DFT results

- grain boundary self-diffusion along the (20-21)[1-210] symmetric tilt boundary in hcp Ru: RPBE (remark: the same calculation in r2SCAN missed its lab check) migration barrier of the Ru vacancy (along [1-210]) 1.03 eV, migration barrier of the Ru vacancy (along [10-1-4]) 2.21 eV, migration barrier of the Ru self-interstitial (along [1-210]) 0.19 eV